{"formula": "rutile GeO2", "sg": "P42/mnm", "case": "Rh on Ge's site, charge +1, spin 1, about D2h symmetry, nucleus: Ge with 6 O at 1.85 to 1.91 Å, 2.93 Å from the atom with the most spin, mean of 2 alike", "xc": "HSE06 hybrid DFT", "remark": "the isotropic part lacks core polarization", "principal HFCC A(⁷³Ge), smallest in magnitude [MHz]": 3.14, "⁷³Ge principal hyperfine coupling constant of intermediate magnitude [MHz]": 3.26, "⁷³Ge A-tensor eigenvalue of largest magnitude [MHz]": 3.34}
{"formula": "alpha-germanium", "case": "Ga_Ge–S_Ge center, at the measured lattice, charge 0, spin 1/2, about C3v symmetry, nucleus: Ge with 3 Ge at 2.45 to 2.46 Å and 1 S at 2.48 Å, with the most spin, mean of 3 alike", "xc": "HSE06 hybrid DFT", "remark": "the cell is far too small for this state; sensitive to the k-mesh; the isotropic part lacks core polarization", "principal HFCC A(⁷³Ge), smallest in magnitude [MHz]": -48.4, "⁷³Ge principal hyperfine coupling constant of intermediate magnitude [MHz]": -48.6, "⁷³Ge A-tensor eigenvalue of largest magnitude [MHz]": -64.3}